Simulation summary

Q: What does r2SCAN give for the bcc Mo Σ11 (332)[11̄0] symmetric tilt grain boundary containing Al (substituting for Mo 2.5 Å from the boundary plane, one solute atom per 0.93 nm²) (remark: this method missed its lab check)?
A: The segregation energy relative to a substitutional site in bulk Mo (negative = favorable segregation) is -0.05 eV.